MACE-MPA-0 (machine-learned potential) predicts that rhombohedral Hf3Co8Au (R3m, rhombohedral) (remark: without LO-TO splitting) has a highest-frequency Γ mode without LO–TO splitting of 278 cm^-1.